Simulation summary

N vacancy in the interfacial region of pseudomorphic Al₀.₂₅Ga₀.₇₅N on GaN(0001), interface 1: Ga-polar GaN(0001) in contact with Al₀.₂₅Ga₀.₇₅N, site 1.0 Å into Al₀.₂₅Ga₀.₇₅N with 4 Ga neighbours; HSE06 (remark: one site in one model; this method missed its lab check); transition level above valence band of Al0.25Ga0.75N (+1/0): 3.34 eV; transition level below conduction band of Al0.25Ga0.75N (+1/0): 0.37 eV; transition level above valence band of GaN (0/-1): 3.20 eV; transition level below conduction band of GaN (0/-1): 0.01 eV; transition level above valence band of Al0.25Ga0.75N (0/-1): 3.41 eV; transition level below conduction band of Al0.25Ga0.75N (0/-1): 0.31 eV
interstitial H at the interfaces of Si₃N₄ on both polar surfaces of Al₀.₂₅Ga₀.₇₅N, 3.6 Å into the Al0.25Ga0.75N from interface 1, the metal face, (0001), of Al0.25Ga0.75N against Si3N4, bonded to 1 N at charge +1, bonded to 1 Al + 2 Ga at charge -1; r2SCAN (remark: one site in one model; a metastable level in HSE06; the H stays a proton, with its electrons on the stack's own atoms; its depth differs with its charge; the same calculation in HSE06 missed its lab check); transition level above valence band of Al0.25Ga0.75N (0/-1): 1.93 eV
Ga dangling bond (backed by three N) with added Cl near the interface of Al2O3 on Al0.25Ga0.75N(0001), 0.8 Å from the Al₂O₃/Ga-face Al₀.₂₅Ga₀.₇₅N(0001) interface (interface 1), on the Al₀.₂₅Ga₀.₇₅N side; HISS (remark: one site in one model; a metastable level in HSE06; a lower structure may be missing; the passivant also bonds to other atoms; the same calculation in HSE06 missed its lab check); transition level above valence band of Al0.25Ga0.75N (+2/+1): 0.58 eV
an N dangling bond (backed by three Ga) near the interface of SiO2 on the polar faces of Al0.25Ga0.75N, 1.1 Å into the Al0.25Ga0.75N from interface 2, the N face, (000-1), of Al0.25Ga0.75N against SiO2; TASK (remark: one site in one model; the same calculation in HSE06 failed its lab check on Si and SiC); transition level above valence band of Al0.25Ga0.75N (0/-1): 1.55 eV